DFT results

Crystal & Space group & Functional & Energy above hull (E$_{hull}$) [meV/atom] & Cohesive energy [eV atom⁻¹] & Crystal density [g/cm3] \\
\hline
Nb$_3$O$_7$Cl & #62 & r2SCAN & 0.0 & 6.44 & 4.31 \\